amorphous InGaZnO4, O atom (of a hydroxyl; neighbours Ga at 1.90 Å (which has 4 O), In at 2.29 Å (5 O); H at 0.985 Å; 0.98 Å from the defect) at interstitial H (charge +1; as a hydroxyl; nearest metals Ga at 2.4 Å, Zn at 2.5 Å, In at 2.7 Å, Ga at 2.8 Å and In at 3.1 Å)
functional: r2SCAN with half a core hole
remark: such values missed their lab check; a learned potential made the glass
O K-edge onset energy relative to that of the same atom in the defect-free cell: 1.98 eV
defect-induced shift of the same atom's O K-edge absorption centroid: 1.34 eV

amorphous In-Ga-Zn-O (In:Ga:Zn = 4:1:1), O atom (of a hydroxyl; neighbours In at 2.13 Å (which has 5 O), In at 2.25 Å (6 O), In at 2.53 Å (6 O); H at 0.978 Å; 0.98 Å from the defect) at interstitial H (charge +1; as a hydroxyl; nearest metals In at 2.4 Å, In at 2.6 Å, In at 2.7 Å, Zn at 2.7 Å and In at 3.1 Å)
functional: LAK with a full core hole on r2SCAN geometries
remark: such values missed their lab check; a learned potential made the glass
O K-edge onset energy relative to that of the same atom in the defect-free cell: 2.44 eV
defect-induced shift of the same atom's O K-edge absorption centroid: 1.02 eV

amorphous In-Ga-Zn-O (In:Ga:Zn = 1:3:2), O atom (neighbours Ga at 1.85 Å (which has 4 O), Ga at 1.88 Å (4 O), In at 2.12 Å (5 O); 2.57 Å from the defect) at an O vacancy (charge 0; the missing O was bonded to 1 In, 1 Ga and 1 Zn; nearest metals Zn at 1.5 Å, Ga at 1.6 Å, In at 2.5 Å, Ga at 3.1 Å and Ga at 3.1 Å)
functional: r2SCAN with half a core hole
remark: such values missed their lab check; a learned potential made the glass
O K-edge onset energy relative to that of the same atom in the defect-free cell: -0.57 eV
defect-induced shift of the same atom's O K-edge absorption centroid: -0.19 eV

amorphous In-Ga-Zn-O (In:Ga:Zn = 2:1:2), O atom (neighbours In at 2.03 Å (which has 4 O), In at 2.12 Å (5 O), In at 2.25 Å (5 O), In at 2.30 Å (6 O); 1.85 Å from the defect) at an O vacancy (charge +2; the missing O was bonded to 2 In and 1 Zn; nearest metals In at 2.3 Å, In at 2.4 Å, Zn at 2.8 Å, In at 2.8 Å and In at 3.1 Å)
functional: LAK with a full core hole on r2SCAN geometries
remark: such values missed their lab check; a learned potential made the glass
O K-edge onset energy relative to that of the same atom in the defect-free cell: 0.12 eV
defect-induced shift of the same atom's O K-edge absorption centroid: 0.05 eV

amorphous In-Ga-Zn-O (In:Ga:Zn = 4:2:3), O atom (neighbours Ga at 1.81 Å (which has 4 O), Ga at 1.87 Å (4 O), Ga at 1.91 Å (4 O); 2.42 Å from the defect) at an O vacancy (charge +2; the missing O was bonded to 2 In and 2 Ga; nearest metals Ga at 2.3 Å, In at 2.3 Å, Ga at 2.6 Å, In at 2.6 Å and In at 3.4 Å)
functional: LAK with a full core hole on r2SCAN geometries
remark: such values missed their lab check; a learned potential made the glass
O K-edge onset energy relative to that of the same atom in the defect-free cell: 0.29 eV
defect-induced shift of the same atom's O K-edge absorption centroid: -0.11 eV

amorphous In-Ga-Zn-O (In:Ga:Zn = 1:1:4), O atom (of a hydroxyl; neighbours Zn at 1.99 Å (which has 4 O), Zn at 2.04 Å (5 O), Zn at 2.14 Å (5 O); H at 0.984 Å; 0.98 Å from the defect) at interstitial H (charge +1; as a hydroxyl; nearest metals Zn at 2.3 Å, Zn at 2.4 Å, Zn at 2.4 Å, Zn at 2.6 Å and Zn at 2.7 Å)
functional: LAK with a full core hole on r2SCAN geometries
remark: such values missed their lab check; a learned potential made the glass; includes a lasting rearrangement of the glass
O K-edge onset energy relative to that of the same atom in the defect-free cell: 1.99 eV
defect-induced shift of the same atom's O K-edge absorption centroid: 0.46 eV

amorphous In-Ga-Zn-O (In:Ga:Zn = 5:1:3), O atom (neighbours Ga at 1.84 Å (which has 4 O), Zn at 1.94 Å (4 O), In at 2.08 Å (5 O); 3.46 Å from the defect) at an O vacancy (charge +2; the missing O was bonded to 3 In and 1 Zn; nearest metals Zn at 2.1 Å, In at 2.5 Å, In at 2.8 Å, In at 2.9 Å and Zn at 3.2 Å)
functional: r2SCAN with a full core hole
remark: such values missed their lab check; a learned potential made the glass; includes a lasting rearrangement of the glass
O K-edge onset energy relative to that of the same atom in the defect-free cell: -0.31 eV
defect-induced shift of the same atom's O K-edge absorption centroid: 0.21 eV

amorphous In-Ga-Zn-O (In:Ga:Zn = 2:1:1), O atom (neighbours Ga at 2.03 Å (which has 5 O), In at 2.03 Å (4 O), In at 2.14 Å (5 O), In at 2.39 Å (7 O); 2.75 Å from the defect) at an O vacancy (charge +2; the missing O was bonded to 3 In and 1 Zn; nearest metals In at 2.4 Å, Zn at 2.5 Å, In at 2.6 Å, In at 2.6 Å and In at 3.4 Å)
functional: r2SCAN with half a core hole
remark: such values missed their lab check; a learned potential made the glass
O K-edge onset energy relative to that of the same atom in the defect-free cell: -0.06 eV
defect-induced shift of the same atom's O K-edge absorption centroid: -0.21 eV